Simulation summary

## AlGaS2Se (space group Cm), +0.5% isotropic strain within the (100) plane
r2SCAN+D3(BJ)-ATM results
relative permittivity εr (electronic contribution, averaged over directions): 5.255
zero-frequency electronic refractive index (directional average): 2.292

## Mg2O4Si (space group Fd-3m)
GGA-PBEsol results
relative permittivity εr (electronic contribution, averaged over directions): 3.112
zero-frequency electronic refractive index (directional average): 1.764
signed birefringence (nε − nω): 0.000
measured: Mg2O4Si (forsterite): refractive index 1.67 (at 589 nm, single value for birefringent crystal); Mg2O4Si (forsterite, Pnma): size of the birefringence 0.035 (at 589 nm, gamma minus alpha)

## AsO4Sc (space group Pbcn)
r²SCAN results
relative permittivity εr (electronic contribution, averaged over directions): 4.198
zero-frequency electronic refractive index (directional average): 2.049

## Br2ClF6K3 (space group C2/m)
r²SCAN results
relative permittivity εr (electronic contribution, averaged over directions): 2.116
zero-frequency electronic refractive index (directional average): 1.455

## ordered Mg0.25Zn0.75Cl2 (space group C2)
GGA-PBEsol results
relative permittivity εr (electronic contribution, averaged over directions): 2.809
zero-frequency electronic refractive index (directional average): 1.676

## monoclinic LaNbO4, +2% biaxial strain in (010), no Poisson relaxation
r2SCAN+D3(BJ)-ATM results
relative permittivity εr (electronic contribution, averaged over directions): 4.326
zero-frequency electronic refractive index (directional average): 2.080
measured: unstrained LaNbO4 (fergusonite, C2/c): refractive index 2.094 (single crystal, middle principal value)

## InNaO2 (space group P6_3/mmc)
AM05 results
relative permittivity εr (electronic contribution, averaged over directions): 3.825
zero-frequency electronic refractive index (directional average): 1.956
signed birefringence (nε − nω): -0.238

## Cd3PbS2Se2 (space group C2)
r²SCAN results
relative permittivity εr (electronic contribution, averaged over directions): 6.321
zero-frequency electronic refractive index (directional average): 2.514

## KN3 (space group R-3m)
GGA-PBEsol results
relative permittivity εr (electronic contribution, averaged over directions): 2.227
zero-frequency electronic refractive index (directional average): 1.492
signed birefringence (nε − nω): 0.382
measured: KN3 (I4/mcm): electronic permittivity 2.3, size of the birefringence 0.14 (at 589 nm, approximate value)

## KLi2Se4V (space group I-42m)
r²SCAN results
remark: doubtful
relative permittivity εr (electronic contribution, averaged over directions): 5.721
zero-frequency electronic refractive index (directional average): 2.392

## Ba2BiK2Sb (space group P-4m2), -1.5% isotropic strain within the (100) plane
GGA-PBEsol results
remark: doubtful
relative permittivity εr (electronic contribution, averaged over directions): 6.558
zero-frequency electronic refractive index (directional average): 2.561

## KHCl2 (space group I4/mcm)
GGA-PBEsol results
relative permittivity εr (electronic contribution, averaged over directions): 2.603
zero-frequency electronic refractive index (directional average): 1.613
signed birefringence (nε − nω): -0.141

## ordered Mg0.5Zn0.5SiAs2 (space group Pc)
GGA-PBEsol results
remark: doubtful
relative permittivity εr (electronic contribution, averaged over directions): 11.43
zero-frequency electronic refractive index (directional average): 3.380

## Cl4Cs2O2Ru (space group I4/mmm)
r²SCAN results
relative permittivity εr (electronic contribution, averaged over directions): 2.788
zero-frequency electronic refractive index (directional average): 1.670

## Zn2SnSe4 (space group I-4), at 6 GPa
GGA-PBEsol results
remark: doubtful
relative permittivity εr (electronic contribution, averaged over directions): 9.841
zero-frequency electronic refractive index (directional average): 3.137

## CdIn6O12Sr3Te (space group R3m)
r²SCAN results
relative permittivity εr (electronic contribution, averaged over directions): 3.467
zero-frequency electronic refractive index (directional average): 1.862

## ordered KMgP0.5Sb0.5 (space group P4mm)
GGA-PBEsol results
remark: doubtful
relative permittivity εr (electronic contribution, averaged over directions): 7.059
zero-frequency electronic refractive index (directional average): 2.657

## ordered BaZr0.5Ti0.5O3 (space group Fm-3m)
r²SCAN results
relative permittivity εr (electronic contribution, averaged over directions): 5.129
zero-frequency electronic refractive index (directional average): 2.265
signed birefringence (nε − nω): 0.000

## ordered ZnS0.5Se0.25Te0.25 (space group Pm), under uniaxial strain of -0.8% in the [100] direction
r2SCAN+D3(BJ) results
relative permittivity εr (electronic contribution, averaged over directions): 6.253
zero-frequency electronic refractive index (directional average): 2.501

## ordered KNa0.5Li0.5Te0.25Se0.75 (space group Fmm2)
GGA-PBEsol results
relative permittivity εr (electronic contribution, averaged over directions): 4.135
zero-frequency electronic refractive index (directional average): 2.034

## SrAgO2 (space group C2/m), -1.2% uniaxial strain along [001]
r²SCAN results
remark: doubtful
relative permittivity εr (electronic contribution, averaged over directions): 9.158
zero-frequency electronic refractive index (directional average): 3.026

## BaCaGeS4 (space group P2_1/m)
r²SCAN results
relative permittivity εr (electronic contribution, averaged over directions): 4.666
zero-frequency electronic refractive index (directional average): 2.160

## BiSb3In4O12 (space group Pm)
r²SCAN results
relative permittivity εr (electronic contribution, averaged over directions): 5.475
zero-frequency electronic refractive index (directional average): 2.340

## Ca6AlGa3As8 (space group P1)
r²SCAN results
remark: doubtful
relative permittivity εr (electronic contribution, averaged over directions): 9.389
zero-frequency electronic refractive index (directional average): 3.064

## Ba2Bi2O2Te3 (space group C2/m), keeping the Ba2Bi2O2Se3 lattice
GGA-PBEsol results
remark: doubtful
relative permittivity εr (electronic contribution, averaged over directions): 13.37
zero-frequency electronic refractive index (directional average): 3.656

## CdCsNaO2 (space group C2/m)
r2SCAN+D3(BJ)-ATM results
relative permittivity εr (electronic contribution, averaged over directions): 3.721
zero-frequency electronic refractive index (directional average): 1.929

## MgZn3Te4 (space group P-43m), +1.5% biaxial strain in the (110) plane
GGA-PBEsol results
remark: doubtful
relative permittivity εr (electronic contribution, averaged over directions): 8.168
zero-frequency electronic refractive index (directional average): 2.858

## tetragonal O2Zr
AK13 results
relative permittivity εr (electronic contribution, averaged over directions): 5.141
zero-frequency electronic refractive index (directional average): 2.268
signed birefringence (nε − nω): -0.143
measured: electronic permittivity 4.9 (tetragonal, orientation average); O2Zr (baddeleyite, P21/c): size of the birefringence 0.07 (greatest minus least index); O2Zr (tetragonal, P42/nmc): refractive index 2.05 (film, visible region, approximate)

## ordered Cs0.5Rb0.5NaZrO3 (space group Amm2)
GGA-PBEsol results
relative permittivity εr (electronic contribution, averaged over directions): 3.329
zero-frequency electronic refractive index (directional average): 1.824

## ordered BeTe0.5Se0.5 (space group Cmmm)
r²SCAN results
relative permittivity εr (electronic contribution, averaged over directions): 5.999
zero-frequency electronic refractive index (directional average): 2.449

## RbLiZnS2 (space group C2/c), +3% biaxial strain in the (100) plane
r2SCAN+D4 results
relative permittivity εr (electronic contribution, averaged over directions): 3.998
zero-frequency electronic refractive index (directional average): 2.000

## GaAl5P3As3 (space group Pmm2)
GGA-PBEsol results
remark: doubtful
relative permittivity εr (electronic contribution, averaged over directions): 9.430
zero-frequency electronic refractive index (directional average): 3.071